| compound | system | theory | remark | result |
|---|---|---|---|---|
| Zn in fcc Rh at the Σ = 11 symmetric tilt boundary, GB plane (113), rotation axis [11̄0] | one solute per 0.84 nm² of boundary area | RPBE | only its sign in r2SCAN was checked against measurements | Δ(2γ_int) per solute atom in the Rice-Wang model, solute at its most stable site on either fracture surface (negative = embrittling) -0.56 eV |
| (114)[11̄0] symmetric tilt GB of C11b MoSi₂ with an interstitial H solute | one solute per 0.81 nm² of boundary area | DFT (PBEsol) | not checked against measurements; the fracture surfaces are metastable | Δ(2γ_int) per solute atom in the Rice-Wang model, solute at its most stable site on either fracture surface (negative = embrittling) -0.58 eV |
| Mg at the coincidence interface of Ru(0001) with β-Si₃N₄(0001) | area per solute 1.58 nm², supercell with 25:3 surface cells, rotation angle 30°, in-plane strains in Si₃N₄ of 2.6% and 2.6% | DFT (PBEsol) | the same calculation in r2SCAN missed its lab check; an idealized interface, with no sites tried inside the Si3N4; includes a transfer of charge that parted faces wouldn't have | Δ(2γ_int) per solute atom in the Rice-Wang model, solute on the Si₃N₄ fracture surface (negative = embrittling) 0.02 eV |
| B at the Ru(0001)/N-terminated WC-type TaN(0001) coincidence interface | area per solute 1.01 nm², supercell with 16:13 surface cells, rotation angle 13.9°, in-plane strains in TaN of 2.2% and 2.2% | DFT (PBEsol) | the same calculation in r2SCAN missed its lab check; an idealized interface, with no sites tried inside the TaN; the fracture surfaces are metastable | free-surface minus interface segregation energy per solute atom (Rice-Wang, negative = embrittling), with the solute on the Ru fracture surface -0.46 eV |
| Ti at the coincidence interface of Ru(0001) with bcc Ta(110) | one solute atom per 0.76 nm², matched at 6:5 surface cells, rotated by 19.5°, Ta strained by 0.2% and -1.8% | DFT (PBEsol) | the same calculation in r2SCAN missed its lab check; an idealized interface, with no sites tried inside the Ta; the conductor would break within itself first | free-surface minus interface segregation energy per solute atom (Rice-Wang, negative = embrittling), with the solute on the Ta fracture surface 1.85 eV |
| (114)[11̄0] symmetric tilt GB of C11b WSi₂ with an interstitial F solute | one solute per 0.82 nm² of boundary area | RPBE | not checked against measurements | Δ(2γ_int) per solute atom in the Rice-Wang model, solute at its most stable site on either fracture surface (negative = embrittling) -3.47 eV |
| W at the Rh(111)/TiN(111) coincidence interface with Ti-terminated TiN | area per solute 1.00 nm², supercell with 16:13 surface cells, rotation angle 13.9°, in-plane strains in TiN of -0.4% and -0.4% | DFT (PBEsol) | the same calculation in r2SCAN missed its lab check; an idealized interface, with no sites tried inside the TiN; the conductor would break within itself first | Δ(2γ_int) per solute atom in the Rice-Wang model, solute on the TiN fracture surface (negative = embrittling) 3.96 eV |
| interstitial O segregated to the Al₃Sc(111)/WC-structured TaN(0001) interface with Ta termination of the TaN | area per solute 0.87 nm², supercell with 1:4 surface cells, rotation angle 0°, in-plane strains in TaN of -1.6% and -1.6% | DFT (PBEsol) | the same calculation in r2SCAN missed its lab check; an idealized interface, with no sites tried inside the TaN; the conductor would break within itself first | Δ(2γ_int) per solute atom in the Rice-Wang model, solute on the TaN fracture surface (negative = embrittling) -2.35 eV |